Calculated properties

Q: What does vdW-DF-cx give for HgZn4S2Se3 in R3m?
A: The directionally averaged hole effective mass (harmonic mean) is 0.268 m0.

Q: What does DFT-LDA give for Lu$_3$NbO$_7$ in No. 62?
A: The directionally averaged hole effective mass (harmonic mean) is 1.706 m0.

Q: What does vdW-DF give for AsS$_2$ in No. 12?
A: The directionally averaged hole effective mass (harmonic mean) is 0.343 m0.

Task: estimate the r2SCAN meta-GGA result for Sr2UPbO6 in Fm-3m.
Answer: directionally averaged hole effective mass (harmonic mean) 2.344 m0

Task: estimate the r2SCAN meta-GGA result for Lu$_5$N$_3$O$_3$ in No. 25 (remark: doubtful).
Answer: directionally averaged hole effective mass (harmonic mean) 1.474 m0

Q: What does r2SCAN+D4 give for GaAl4As2Sb3 in I-4m2?
A: The directionally averaged hole effective mass (harmonic mean) is 0.204 m0.

Task: estimate the DFT (PBEsol) result for KRbLa$_2$O$_4$ in No. 187.
Answer: directionally averaged hole effective mass (harmonic mean) 1.641 m0, shear modulus (VRH average) 33.32 GPa, VRH-averaged elastic modulus E 86.41 GPa, elastic constant C$_{11}$ 160.4 GPa and elastic constant C$_{12}$ 59.65 GPa

Q: What does r2SCAN+D3(BJ) give for C$_4$H$_{11}$NO$_2$S in No. 31 (+1.12% shear strain between [100] and [001])?
A: The directionally averaged hole effective mass (harmonic mean) is 1.479 m0, the strain-induced change in total energy is 0.046 meV atom⁻¹ and the shear stress σ$_s$ is 0.167 GPa.